Simulation summary

HSE gives near-interface trivalent silicon (two Si back bonds, one O back bond), Al2O3 on Si(001) (0.6 Å into the Si from interface 2, the lower (001) face of Si against Al2O3, total charge +1, reaction: Si-H + H on an anion → bare Si + H2) (remark: one path at one site in one model; the reactants have a lower arrangement; this method missed its lab check) an IS energy vs. isolated DB⁰ + H2(g) + h⁺ at the Si VBM of -0.38 eV. r²SCAN + Boltzmann transport with a constant relaxation time predicts that MgPd2 intermetallic [Pnma] (r2SCAN structure, axes b < a < c) (remark: this method missed its lab check on Hall coefficients for a constant mean free path; so anisotropic that a polycrystal's value can lie far from the mean) has an ordinary low-field Hall coefficient R_H for B ∥ a at 295 K (negative for electrons) of -4.71 ×10⁻¹⁰ m³/C, a low-field ordinary Hall constant at 295 K for a field applied along the b direction (positive if hole-like) of -3.16 ×10⁻¹⁰ m³/C, an ordinary part of the weak-field Hall coefficient at 295 K for H//c (R_H < 0 if electron-like) of -2.52 ×10⁻¹⁰ m³/C and an ordinary Hall coefficient R_0 in the weak-field limit at 295 K, averaged over directions (negative for electron-like carriers) of -3.46 ×10⁻¹⁰ m³/C. r²SCAN+rVV10 gives 6-atom Fe nucleus on a Ru(0001) substrate (lowest form found, unreacted with the surface) (remark: this method missed its lab check; a larger cell may hold a lower, longer shape; its magnetic state differs between methods) an energy cost of dividing into two surface-bound clusters with 4 and 2 atoms of 0.52 eV. HSE gives tetragonal (P42/nmc) ZrO2 with Ce on 18.8% of the cation sites (stress-free, one quasi-random Zr26Ce6O64 cell) (remark: not checked against measurements) an average high-frequency dielectric constant ε_∞ of 4.92. PBEsol (partly with r²SCAN force constants) + T-matrix and Boltzmann transport predicts that the point defect Na_Ga in β-gallium oxide (octahedral Ga site, charge -2, no free-carrier scattering, 1e20 defects/cm³, averaged over directions) (remark: the same calculation in r2SCAN missed its lab check on dopants that give free carriers; the defect's scattering is probably a little low) has a lattice thermal conductivity at 300 K with defect scattering from force-constant changes only of 14.5 W m⁻¹ K⁻¹. HSE06 ΔSCF on r²SCAN+rVV10 geometries gives a surface F atom (bonded to Si, and to Hf of the adsorbate; level with the adsorbate-free surface's top heavy atom; one of 2 alike) beside reacted HfCl4 (split into Cl3FHf (with F from the slab, on F) and Cl (on Si)) on F-terminated Si(100)-(2×1) (one F per dimer atom) (coverage 0.85 per nm²) (remark: its lab check passed, but had no case like this; other products may be lower) a binding energy E_b of the fluorine 1s level with respect to the vacuum level of the surface without adsorbates (calibrated to one measured line) of 692.09 eV. optB88-vdW on rev-vdW-DF2 geometries gives an ordered monolayer of the aminosilane C6H17NSi (O-H* + R-SiMe2(NMe2) → O-SiMe2R* + HNMe2, R = ethyl) on hydroxylated α-Al2O3(0001) (15.3 bridging OH/nm²) (remark: this kind of calculation missed its lab check) an optimal packing density among 2.04, 2.56 and 3.41 (lowest energy per molecule) of 2.56 molecules/nm². r²SCAN ΔSCF on r²SCAN+rVV10 geometries predicts that a C atom (in C8H10O2Ru; bonded to O and Ru) of reacted tricarbonyl(2,3-dimethylbutadiene)ruthenium (split into C8H10O2Ru (on Mo and O) and CO (on Mo)) on Mo(110), with half a layer of O in threefold hollows (2×1) (coverage 0.89 per nm²) (remark: not checked against measurements; other products may be lower) has a C 1s CLS with the bare-surface work function added, vs. gaseous Ru(dmbd)(CO)3 (C site bonded to O and Ru) of -1.47 eV, an initial-state part of the C 1s shift (relative to C bonded to O and Ru in gaseous Ru(dmbd)(CO)3, after adding the adsorbate-free surface's work function) of 0.88 eV and a final-state (screening) part of the C 1s shift (relative to C bonded to O and Ru in gaseous Ru(dmbd)(CO)3, after adding the adsorbate-free surface's work function) of -2.35 eV. RPBE-D3//r²SCAN+rVV10 predicts that MoO2Cl2 on GaN(0001) terminated by a 3:1 mix of NH2 and NH3 on the top Ga atoms (coverage 0.95 per nm², intact) (remark: not checked against measurements; the slab has an unscreened polarization field) has an adsorption energy, defined as E(adsorbate/surface) − E(surface) − E(free adsorbate) of -0.54 eV. CCSD(T)//PBE0-D3(BJ) predicts that the gas-phase reaction Al(Me-amd)Cl2 → AlCl2 + Me-amd (Me-amd: N,N'-dimethylacetamidinate) (remark: not checked against measurements; the program warned about an electronic state) has a reaction enthalpy at 298 K of 536.3 kJ/mol. rev-vdW-DF2//r²SCAN+rVV10 predicts that SiF2 adsorbed on bare Ge(100), with buckled dimers (p(2×2)) (coverage 0.78 per nm², intact) (remark: the same calculation in r2SCAN+rVV10 missed its lab check) has an adsorption energy, defined as E(adsorbate/surface) − E(surface) − E(free adsorbate) of -1.56 eV. transition-state theory on ωB97M-V//r²SCAN+rVV10 predicts that the reaction [C4H9O3P]H* + MoO2Cl2 → [C4H9O3P]MoO2Cl* + HCl at a full inhibitor layer of butylphosphonic acid (bound by BuPO3H2 + OH* → PC4H10O3* + H2O; 3.4 per nm²) on amorphous SiO2 with 4.1×10¹⁴ OH/cm² (1.45 nm² cell, gas at 10 Pa) (remark: not checked against measurements; a chelated product may be lower; one patch of a glass that a learned potential made; the slab has a lower form; with estimated vibrations) has a log10 k_r (reverse reaction, k_r in s⁻¹) at 400 °C of 11.3. PBE0-D3(BJ) gives gaseous Hf(OMe)4(py) (py: pyridine) a dipole moment of 4.01 D, an E(HOMO) of -7.01 eV, a theoretical frontier orbital energy gap of 5.51 eV, a ZPE of 672.1 kJ/mol, a S°_298 of 648 J/(mol K) and a harmonic IR peak position of the most intense band of 1219 cm-1. HSE gives Li2AgIn intermetallic [F-43m] (remark: not checked against measurements) a G/A (ballistic) across (001) of 0.778 ×10¹⁵ S/m², a G/A (ballistic) across (110) of 0.755 ×10¹⁵ S/m², a G/A (ballistic) across (111) of 0.780 ×10¹⁵ S/m² and a ⟨G/A⟩ in the ballistic limit, averaged over all plane normals of 0.771 ×10¹⁵ S/m². scalar-relativistic ωB97M-V gives a two-atom system of uncharged C and Hf in free space (lowest electronic state found, head-on collision, by centre-of-mass energy) (remark: not checked against measurements; lacks spin-orbit coupling, which matters here) a minimum approach distance at an energy of 1 eV of 1.393 angstrom, a minimum approach distance at an energy of 3 eV of 1.334 angstrom, a minimum approach distance at an energy of 10 eV of 1.212 angstrom, a minimum approach distance at an energy of 30 eV of 1.047 angstrom and a minimum approach distance at an energy of 100 eV of 0.834 angstrom. DD-r²SCAN predicts that Nb on Hf's site in monoclinic HfO2 [P21/c] (net spin 1 μB at charge 0 and 2 μB at charge -1) has a mass-weighted displacement ΔQ between charge states 0 and -1 of 1.49 amu^½ Å and a maximum displacement of any atom between the q = 0 and q = -1 geometries of 0.11 angstrom. transition-state theory on r²SCAN+rVV10 predicts that H2 adsorbed on Cu2O(100) with 5.6 bridging OH per nm² (a model of copper's native oxide), carrying the product of RuCp2 → C10H9Ru* + H* (by C-H scission, and then H2O leaves to the gas, taking the surface's OH with it) (1.43 nm² cell, gas at 10 Pa) (remark: not checked against measurements; the precursor's own reaction is doubtful) has a log10 θ_mol,eq (fractional, non-reactive) at 250 °C of -7.5. r²SCAN gives the V_Zr-H_i associate in ordered Hf0.5Zr0.5O2 [Pc] (polar orthorhombic phase, Hf and Zr in alternate (001) planes, charge -3, C1 symmetry, atom: the defect's H, with 1 O as neighbours) a maximum eigenvalue of the atom's 3×3 on-site Hessian block (all other atoms frozen) of 48.2 eV/Å², an on-site force constant along the intermediate principal axis (all other atoms fixed) of 2.39 eV/Å², a smallest eigenvalue of the on-site force-constant matrix with all other atoms held fixed of 0.72 eV/Å² and a harmonic zero-point energy difference (H minus D) of 85 meV. transition-state theory on HSE06-D3(BJ)//r²SCAN+rVV10 predicts that the reaction O-H* + HfCl4 → O-HfCl3* + HCl at a full inhibitor layer of (dimethylamino)trimethylsilane (bound by SiMe3(NMe2) + H* → SiC3H9* + C2H7N; 3.9 per nm²), less one molecule per cell, on amorphous Ta2O5 with 4.7×10¹⁴ OH/cm² (1.27 nm² cell, gas at 10 Pa) (remark: not checked against measurements; one patch of a glass that a learned potential made; the slab has a lower form; with estimated vibrations) has an Arrhenius activation energy at 250 °C, relative to the adsorbed state of 1.02 eV, a log k (base 10, k in s⁻¹) for the surface reaction from the adsorbed state at 250 °C of 3.3, a log10 k_r (reverse reaction, k_r in s⁻¹) at 250 °C of 11.7 and a log10 of the reactive uptake coefficient at 250 °C of -4.8. r²SCAN gives the symmetrical tilt grain boundary (11-24)[1-100] in hcp zirconium (remark: not checked against measurements; r2SCAN puts another bulk phase lower; a lower structure may exist; may depend on the cell's size; the boundary is a wide layer) a work of separation relative to the crystal's relaxed free surfaces of 3.38 J/m2. r²SCAN predicts that a Zn atom (bonded to 4 O; to 3 O without the defect; 3.04 Å from the defect) at an O vacancy (charge 0; the missing O was bonded to 2 In, 1 Ga and 1 Zn; nearest metals In at 1.9 Å, In at 2.2 Å, Ga at 2.4 Å, Zn at 3.0 Å and Zn at 3.4 Å) in amorphous oxide with a metal composition of In:Ga:Zn = 2:1:3 (remark: not checked against measurements; a learned potential made the glass; includes a lasting rearrangement of the glass; with the core hole its sign may differ) has a Zn 1s binding energy shift in the initial-state approximation, relative to the Zn mean in the pristine film of 0.59 eV and an initial-state contribution to the Zn 1s binding energy shift, referenced to the same atom with no defect present of -0.34 eV. HSE06 on r²SCAN geometries gives a Zn atom (bonded to 4 O; 3.99 Å from the defect) at interstitial H (charge +1; as a hydroxyl; nearest metals Ga at 2.6 Å, In at 2.8 Å, Ga at 2.9 Å, Zn at 3.0 Å and Zn at 3.4 Å) in amorphous InGaZnO4 of low density (4.75 g/cm³) (remark: such values missed their lab check; a learned potential made the glass) a ⁶⁷Zn quadrupolar coupling constant C_Q of 33.7 MHz. HSE predicts that Mg on Al's site in α-AlF3 [R-3c] (remark: a lower state may be missing; not checked against measurements) has an emission linewidth at 300 K for electron capture by the 0 charge state of 1.11 eV. ωB97M-V/SMD//B3LYP-D4 gives the first transition state in the aqueous cleavage of the Si-N bond of Si(OSiH3)2(NH2)-NHSiH3 (a cluster model of silicon oxynitride) by H3PO4 (3 further explicit waters, etchant at 1 mol/L, associative path; at this point: Si-O forms) a Si-N Wiberg bond order (bond to the leaving group) of 0.85, a charge of the central Si in Knizia's intrinsic atomic orbital scheme of 1.85 e, an intrinsic atomic orbital (IAO) charge of the departing nitrogen of -1.18 e and a Wiberg bond index of the forming Si–O bond of 0.15.